First-principles data

TiIrBe2 (space group Fm-3m)
functional: r2SCAN
density: 9.47 g/cm³
energy above competing phases: 135 meV/atom
cohesive energy: 5.45 eV/atom
states at Fermi level: 0.30 per eV per atom

La2MgVO6 (space group R-3, No. 148)
functional: r2SCAN
formation energy: -3.3 eV/atom